1. MnRhTe (space group F-43m, cubic): SOGGA elastic Debye temperature θD 235.3 K
2. Ba2CoAuN2 (space group Pmmm): PET-OMat-S (machine-learned potential) elastic Debye temperature θD 252.8 K
3. MoCo2Cu (space group I4/mmm, tetragonal): DFT (PBEsol) elastic Debye temperature θD 490.7 K
4. In2Al3P4Sb (space group Imm2), on the lattice of In2Al3As4Sb: r2SCAN meta-GGA elastic Debye temperature θD 363.0 K
5. Mg2OsGa3 (space group R-3m, rhombohedral): DFT (PBEsol) elastic Debye temperature θD 381.3 K
6. ZnCdSi2As4 (space group I-4, tetragonal): DFT (PBEsol) elastic Debye temperature θD 324.3 K
7. Cs2WO3 (space group P-62c, hexagonal): r2SCAN meta-GGA elastic Debye temperature θD 121.8 K
8. Ti2CoSb (space group P21/m, monoclinic), on the lattice of Zr2CoSb: r2SCAN meta-GGA elastic Debye temperature θD 299.9 K